First-principles data

Calculations on rhombohedral Cd5STe4 (space group R3m, No. 160) (-0.8% uniaxial strain along [1-100]) with PBEsol yield a calculated direct band gap of 0.227 eV.
With SCAN0, we obtain for orthorhombic InGaPSb (space group Pmm2, No. 25) (+1.5% uniaxial strain along [100]) a calculated direct band gap of 1.436 eV.